{"formula": "VMo₃S₇Se", "sg": "Cm", "xc": "r2SCAN+D3(BJ)", "density [g/cm³]": 4.953, "mean distance to the nearest neighbour [Å]": 2.386, "lattice constant a [Å]": 25.06, "lattice constant b [Å]": 3.186, "lattice constant c [Å]": 5.527, "β of the conventional cell [°]": 102.6}
{"formula": "intermetallic Zr₅Rh₄Co", "sg": "P4/mmm", "xc": "DFT-PBEsol", "density [g/cm³]": 9.123, "mean distance to the nearest neighbour [Å]": 2.789, "lattice constant a [Å]": 3.233, "lattice constant c [Å]": 16.14, "mean distance from the Zr site to its first shell of neighbours [Å]": 2.946}
{"formula": "neptunium phosphide NpP", "sg": "Pm3̄m", "xc": "DFT-PBEsol", "density [g/cm³]": 12.20, "mean distance to the nearest neighbour [Å]": 2.873, "lattice constant a [Å]": 3.317, "mean distance from the P site to its 10 nearest neighbours [Å]": 2.961}
{"formula": "intermetallic V₄Mo₃Ir", "sg": "P4/mmm", "xc": "DFT-r2SCAN", "density [g/cm³]": 9.987, "mean distance to the nearest neighbour [Å]": 2.628, "lattice constant a [Å]": 3.047, "lattice constant c [Å]": 12.24, "mean distance from the Ir site to its 8 nearest neighbours [Å]": 2.672}
{"formula": "Zn4S2SeTe", "sg": "I-42m", "xc": "DFT-r2SCAN", "density [g/cm³]": 4.928, "mean distance to the nearest neighbour [Å]": 2.410, "lattice constant a [Å]": 5.647, "lattice constant c [Å]": 11.25, "mean distance from the Zn site to its 4 nearest neighbours [Å]": 2.445}
{"formula": "intermetallic FeNb₂Ga₂", "sg": "P4/mbm", "xc": "DFT-r2SCAN", "density [g/cm³]": 8.053, "mean distance to the nearest neighbour [Å]": 2.508, "lattice constant a [Å]": 6.554, "lattice constant c [Å]": 3.659, "mean distance from the Nb site to its 6 nearest neighbours [Å]": 2.675}
{"formula": "Hg₄Cd₂SeTe₅", "sg": "Cm", "xc": "DFT-r2SCAN", "density [g/cm³]": 7.018, "mean distance to the nearest neighbour [Å]": 2.789, "lattice constant a [Å]": 15.25, "lattice constant b [Å]": 4.608, "lattice constant c [Å]": 12.98, "β of the conventional cell [°]": 115.1}
{"formula": "L12 LaPd₃", "sg": "Pm3̄m", "xc": "DFT-r2SCAN", "density [g/cm³]": 10.24, "mean distance to the nearest neighbour [Å]": 2.972, "lattice constant a [Å]": 4.203, "mean distance from the La site to its 12 nearest neighbours [Å]": 2.972, "measured": "a = 4.233 Å (ordered Cu3Au type)"}
{"formula": "Ag₂B₂SSe₃", "sg": "C2", "case": "C2 order with 33% unlike pairs", "xc": "DFT-HSE06", "density [g/cm³]": 5.769, "mean distance to the nearest neighbour [Å]": 2.164, "lattice constant a [Å]": 10.69, "lattice constant b [Å]": 5.599, "lattice constant c [Å]": 10.69, "β of the conventional cell [°]": 114.3}
{"formula": "Sc₂SbO₂", "sg": "I4/mmm", "xc": "DFT-r2SCAN", "density [g/cm³]": 4.863, "mean distance to the nearest neighbour [Å]": 2.331, "lattice constant a [Å]": 3.634, "lattice constant c [Å]": 12.60, "mean distance from the Sc site to its 4 nearest neighbours [Å]": 2.077}
{"formula": "CdGeI₄", "sg": "C2/m", "xc": "rev-vdW-DF2", "density [g/cm³]": 5.342, "mean distance to the nearest neighbour [Å]": 3.016, "lattice constant a [Å]": 15.56, "lattice constant b [Å]": 4.259, "lattice constant c [Å]": 7.346, "β of the conventional cell [°]": 117.8}
{"formula": "Y3Pd3CdIn2", "sg": "Amm2", "xc": "DFT-r2SCAN", "density [g/cm³]": 7.863, "mean distance to the nearest neighbour [Å]": 2.867, "lattice constant a [Å]": 3.863, "lattice constant b [Å]": 13.20, "lattice constant c [Å]": 7.688, "mean distance from the In site to its 12 nearest neighbours [Å]": 3.158}